Calculated properties

| Compound | Symmetry | Functional | Remark | Formation energy [eV per atom] |
|---|---|---|---|---|
| rhombohedral Mo<sub>2</sub>O<sub>3</sub> | #167 | DFT (r2SCAN) | - | -1.9 |
| monoclinic Au<sub>4</sub>SnSiBi<sub>4</sub> | #6 | PET-OMAD-S (machine-learned potential) | - | 0.0 |
| monoclinic SrSF | #12 | DFT-LDA | - | -2.9 |
| rhombohedral In<sub>2</sub>Ga<sub>5</sub>As<sub>7</sub> | #160 | AM05 | doubtful: it includes the strain energy of another functional's geometry | -0.3 |